First-principles data

Compound; System; Theory; Remark; ω_harm (intensity-weighted mean) [1/cm]
α-cristobalite SiO2(101) with a single-silanol density of 4.9 nm⁻²; "band of the Si-O stretch of OH bonded to Si (mixed with the bend of OH bonded to Si; motion of the slab's own bonds; 5 modes per cell) at the reacting site before the step O-SiMe3* + ZrCl4 → O-ZrCl3* + SiMe3Cl (earlier: SiMe3(NMe2) binds at O-H and loses NMe2 as HNMe2), computational cell 1.6 nm² in area"; GGA-PBEsol; such values missed their lab check in r2SCAN+rVV10; 903